DFT results

Q: What does r²SCAN give for Ca4HgMnO6 (space group C2/m, No. 12)?
A: The average distance between Hg and its 6 nearest neighbours is 2.480 Å and the average distance between Mn and its 6 nearest neighbours is 2.275 Å.

Q: What does r²SCAN give for ordered Au2Zn0.5Hg0.5GeS4 (space group Pm, No. 6)?
A: The average distance between Hg and its 6 nearest neighbours is 2.771 Å and the average distance between Zn and its 6 nearest neighbours is 2.605 Å.